Calculated properties

AgCuAl2S4 in I-42m was studied in DFT (r2SCAN), where its density equals 3.73 g/cm³, its energy above competing phases equals 39 meV/atom and its cohesive energy equals 4.12 eV/atom.